Calculated properties

* amorphous In-Ga oxide (In:Ga = 2:1), Ga atom (neighbours O at 1.80, 1.86, 1.88 and 1.89 Å; nearest metal In at 2.98 Å; 2.52 Å from the defect) at an O vacancy (charge +2; the missing O was bonded to 3 Ga; nearest metals Ga at 2.2 Å, Ga at 2.5 Å, Ga at 2.6 Å, Ga at 2.8 Å and Ga at 3.1 Å): LAK on r2SCAN geometries (remark: such values missed their lab check; a learned potential made the glass; the structure isn't a minimum in HSE06) ⁷¹Ga quadrupole coupling constant (C_Q) 22.9 MHz, electric-field-gradient (EFG) asymmetry η 0.65
* OH-covered bixbyite In2O3(111), bridging OH site density 3.4 per nm², reaction OH* + MeSO3H → O3SMe* + H2O (surface group's replacement), 1.78 nm² cell: HSE06-D3(BJ)//r2SCAN+rVV10 (remark: not checked against measurements; a barrierless path may exist; a higher saddle may lie on the way; a lower path may exist; the product isn't quite the equation's; the saddle covers only a later part of the step; the saddle covers only part of the step) reverse activation barrier measured from the adsorbed final state 0.32 eV
* Zn2SnO4 (P4122) with Sb on 12.5% of the Zn sites (3.1×10²¹ cm⁻³), periodic array of neutral dopants, site beside 4 O, at the undoped r2SCAN lattice, site symmetry 2, no spin-orbit coupling: TASK on r2SCAN geometries (remark: not checked against measurements; the Fermi level is uncertain) Fermi level position above the CBM 1.117 eV
* hydroxylated (101) face of α-cristobalite SiO2 with 4.9 OH nm⁻² present as single silanols, band of the O-H stretch of weakly hydrogen-bonded OH bonded to Si (the lower in wavenumber of 2 such; one mode per cell) at the reacting site before the step O-SiMe3* + SiCl4 → O-SiCl3* + SiMe3Cl (earlier: SiMe3(NMe2) binds at O-H and loses NMe2 as HNMe2), 1.6 nm² cell: PBEsol (remark: not checked against measurements; rough, from few k-points) IIR per cell (in-plane, x + y) 560 km/mol
* gallium vacancy near the interface of HfO2 with the (110) surface of GaAs, 3.3 Å into the GaAs from interface 2, the lower (110) face of GaAs against HfO2, at a site bonded to 4 As: TASK (remark: one site in one model; shallow levels aren't counted; the defect moves or rebonds away from this site; a broken-symmetry spin state) energetically favoured charge state with EF at the top of the GaAs valence band 1 e, stable charge state at the CBM of GaAs -3 e
* zinc-doped Hf0.5Zr0.5O2 in the polar Pca2_1 phase, Zn on 3.12% of cation sites with compensating V_O on 1.56% of O sites, (111) film at +2% biaxial strain, one quasi-random Zr16Hf15ZnO63 cell: r2SCAN+rVV10 (remark: not checked against measurements) mean static k value at fixed strain 25.7, static dielectric constant normal to the film at fixed strain 24.3, ε∞ (mean) 4.85, εa at fixed strain (static, long axis) 21.1, static dielectric constant along b at fixed strain 27.5, εc at fixed strain (static, polar axis) 28.4
* amorphous InGaZnO4 with 6.9 OH per nm², surface Zn atom (bonded to 4 O; 2.6 Å below the adsorbate-free surface's top heavy atom) beside the adsorbed product of the step O-GaEt2* + H2O → O-GaEt(OH)* + C2H6 (earlier: GaEt3 binds at O-H and loses Et as C2H6), coverage 0.86 per nm²: HSE06 ΔSCF on r2SCAN+rVV10 geometries (remark: its lab check passed, but had no case like this; one small patch, and a learned potential made the glass; the surface is metastable, as it has a lower form; the product may have lower forms) Zn 2p3/2 chemical shift referenced to the substrate's own Zn 2p3/2 line 0.36 eV
* amorphous In-Ga-Zn oxide (In:Ga:Zn = 3:1:1), O atom (neighbours Ga at 1.91 Å (which has 4 O), Zn at 2.05 Å (4 O), In at 2.27 Å (5 O), In at 2.32 Å (5 O); 2.73 Å from the defect) at an O vacancy (charge 0; the missing O was bonded to 3 In; nearest metals In at 1.7 Å, In at 1.9 Å, In at 2.0 Å, In at 3.6 Å and Zn at 3.7 Å), 1 eV broadening, energy scale calibrated to ZnO's measured peak: r2SCAN with a full core hole (remark: such values missed their lab check; a learned potential made the glass) O K-edge absorption onset at a cross section of 0.25 Mb 531.24 eV, O K-edge XAS centroid (528–548 eV) 538.31 eV, O K-edge NEXAFS peak position (1st of 2) 534.0 eV, hν at the 2nd of 2 O K-edge absorption maxima 537.9 eV
* chlorine impurity at the CSL Σ5 (210)[001] symmetric tilt boundary in fcc gold, one solute atom per 0.76 nm²: r2SCAN (remark: not checked against measurements) free surface segregation energy E_seg (bulk Au substitutional reference, as-cleaved solute site, exothermic negative) -2.08 eV
* gaseous InMe2(NHtBu), name: (tert-butylamido)dimethylindium: binary-encounter-Bethe (BEB) theory on G0W0 levels//ωB97X-D3(BJ) (remark: not checked against measurements) electron energy E_max at peak ionization cross section 73 eV
* amorphous In-Zn oxide (In:Zn = 2:1), O atom (neighbours Zn at 1.98 Å (which has 4 O), In at 2.07 Å (6 O), In at 2.25 Å (6 O)), defect-free, quenched sample 7, 1 eV broadening, energy scale calibrated to ZnO's measured peak: r2SCAN with a full core hole (remark: such values missed their lab check; a learned potential made the glass) O K-edge absorption onset at a cross section of 0.25 Mb 531.14 eV, O K-edge XAS centroid (528–548 eV) 537.98 eV, O K-edge NEXAFS peak position (1st of 3) 532.9 eV, hν at the 2nd of 3 O K-edge absorption maxima 535.5 eV, hν at O K-edge XAS peak 3 of 3 537.0 eV
* one sulfur atom introduced into the amorphous WN structure, mean over cells: r2SCAN (remark: not checked against measurements; an unconverged hop may be higher; the glass itself settled at a site, which makes this unsure; a most stable site has a host atom moved to another place, and a lower one may have been missed; a learned potential made the glass) ZPE correction to ED -0.01 eV
* Zn_4 on ML 1T-PtSe2, lowest form found, unreacted with the surface: HSE06+D3(BJ)//r2SCAN+rVV10 (remark: the same calculation in r2SCAN+rVV10 missed its lab check; the flat form isn't level) island binding energy per atom with respect to well-separated adatoms (> 0 if bound) 0.26 eV, binding energy per atom relative to free atoms (positive = bound) 0.59 eV, splitting energy into 2-atom + 2-atom adsorbed clusters 0.54 eV
* solid Cr(C13H16)(CO)3 (C13H16 has SMILES C1=CC(Cc2ccccc2)CCC1), molecular crystal, space group P21/c, 4 formula units per primitive cell: r2SCAN-D4//rev-vdW-DF2 (remark: the same calculation in rev-vdW-DF2 missed its lab check on differences between like compounds) static sublimation energy without vibrational contributions 128.9 kJ mol⁻¹, subl. enthalpy (298 K, ΔE_static − 2RT approximation) 123.9 kJ mol⁻¹, D4 dispersion contribution to the static sublimation energy 73.9 kJ mol⁻¹
* unmodified NiAl (110) surface, ordered monolayer of the thiol C11H24S (R-SH → RS* + ½ H2, R = undecyl), 4.33 molecules per nm², 1 per cell: BEEF-vdW on rev-vdW-DF2 geometries (remark: this kind of calculation missed its lab check; such changes were mostly too negative) work function shift relative to the uncoated surface -1.14 eV
* SiCl4* → SiCl3* + Cl* on Co/Si-terminated CoSi(100) with 1.3 iPr-amd per nm², 1.56 nm² cell, iPr-amd: N,N'-diisopropylacetamidinate: harmonic transition-state theory on r2SCAN+rVV10//rev-vdW-DF2 (remark: the same calculation in rev-vdW-DF2 missed its lab check on clean surfaces' barriers; DFT didn't follow the whole path; the slab's lower magnetic state isn't used; may be too fast, as any rise to the separated fragments isn't counted) log10 of the forward rate constant in s⁻¹ at 200 °C 6.5, log10 of the forward rate constant in s⁻¹ at 300 °C 7.6, log10 of the forward rate constant in s⁻¹ at 400 °C 8.3